DFT results

Q: What does r2SCAN+rVV10 give for an O atom (bonded to Ru) of intact adsorbed RuO4 on TiN(111) covered by 2/3 ML O + 1/3 ML OH, both on the N sites that continue the bulk lattice (surface coverage 1.08 nm⁻²) (remark: an idealized termination; partly dissociated, with a bond stretched by over 18%; a bond of the surface opens)?
A: The r(O-Ru) is 1.64 Å and the vertical distance above the highest heavy atom of the adsorbate-free surface is 5.0 Å.

Q: What does optB88-vdW//rev-vdW-DF2 give for the elementary step cyclo[C(CHC)CH(O)CHCCHCH]* → cyclo[C(CHC)CH(O)CHCCCH]* + H* on the Ru(10-11) surface (remark: not checked against measurements)?
A: The reaction energy at infinite separation of the adsorbed species is 0.06 eV.